Computed values

formula, space group, system, functional, result
Sc2RuAgC, P4/mmm, -, r2SCAN+rVV10, density of states within about 0.4 eV of the Fermi level 0.498 states/eV per atom
CuFeHf2(110), #123, thickness t = 8.8 Å, HSE12, density of states within about 0.2 eV of the Fermi level 0.379 states/eV per atom; spin polarisation near the Fermi level 3.05 %; largest spin moment on one atom 2.546 μB
BrSbSr2(11-20), #166, thickness t = 4.7 Å, r²SCAN, surface energy 0.52 J/m²
Ga4P3Sb, #121, "neutral Sb vacancy defect, 32-atom supercell", r²SCAN, mean outward shift of the defect site's first shell of neighbours -0.184 Å; largest shift of a host atom 0.194 Å